First-principles data

Co on Al's site in wurtzite AlN [P63mc] (charge +1, spin 5/2, about C3v symmetry, nucleus: Co with 4 N at 1.90 Å, part of the defect and with the most spin) was studied in HSE06 (remark: transition-metal guests' couplings missed their lab check; the orbital term is left out, and may be large), where its ⁵⁹Co principal hyperfine coupling constant (smallest in magnitude) equals -138 MHz, its intermediate-magnitude principal value of the ⁵⁹Co hyperfine tensor equals -141 MHz, its largest-magnitude principal value of the ⁵⁹Co hyperfine tensor equals -141 MHz and its core spin-polarization correction to the ⁵⁹Co isotropic hyperfine parameter a_iso equals -155 MHz.